Computed values

orthorhombic Rb3FeO4 (Fmm2) (bands: r2scan, kelvin: 600) was studied in r2SCAN+DMFT on the frontier bands at 600 K, paramagnetic, where its PM-phase bandgap E_g with the frontier bands treated in DMFT equals 4.5 eV, its screened local moment along a single axis in paramagnetic frontier-band DMFT equals 3 Bohr magnetons and its instantaneous m_loc along one axis (DMFT, frontier bands) equals 3 Bohr magnetons.
Within r2SCAN+DMFT on the frontier bands at 600 K, paramagnetic, monoclinic BaCrTeO6 (Cc) (bands: r2scan, kelvin: 600) is found to have a PM-phase bandgap E_g with the frontier bands treated in DMFT of 2.8 eV and a screened local moment along a single axis in paramagnetic frontier-band DMFT of 2 Bohr magnetons.